Computed values

SevenNet-l3i5 (machine-learned potential) predicts that wurtzite AlN (P6₃mc) (-2.4% biaxial strain in the (0001) plane, other dimensions held) has a lowest zone-centre optic mode frequency (negative when imaginary) of 229.2 cm⁻¹.

DFT-r2SCAN predicts that vacancy-ordered double perovskite Rb₂SnBr₆ (-0.75% biaxial strain in the (001) plane) has a volume per atom of 34.3 Å³ per atom.

DFT (LDA) predicts that CuSn (P6/mmm) (+1.2% biaxial strain in the (0001) plane) has a DOS near EF (about ±0.2 eV) of 0.382 states/eV per atom, a strain energy per atom of 2.452 meV atom⁻¹ and an average in-plane stress (tensile positive) of 1.593 GPa.

In experiments on unstrained TiO2 (anatase, I41/amd), the hole mass is 0.8 m_e. DFT (LDA) predicts that anatase TiO₂ (-3% biaxial strain in the (110) plane) (remark: doubtful) has a hole effective mass (harmonic mean over directions) of 1.328 m₀.

PET-OMat-S (machine-learned potential) gives HfZrTi₂W₈ (P3m1) a volume per atom of 18.0 Å³ per atom.

revTPSS predicts that Hf₃Co₄Ni₂Si₆ (F222) (-0.5% biaxial strain in the (001) plane) has a calculated electronic band gap of 0.00 eV.

PBE+D3(BJ) gives Cd2PCl (R3m) an elastic stiffness c44 of 4.89 GPa, a Poisson's ratio (Hill) of 0.391, a polycrystalline longitudinal elastic wave velocity vl of 3.166 km/s, a vt (polycrystal) of 1.341 km/s and a Debye temperature from elastic constants of 149.4 K.

DFT-PBEsol gives Fe₅Co₃Pt₂ (P4/mmm) a DOS near EF (about ±0.2 eV) of 0.755 states/eV per atom, an electron spin polarization in an energy window around EF of -57.37 % and a max. atomic spin moment ms of 3.062 Bohr magnetons.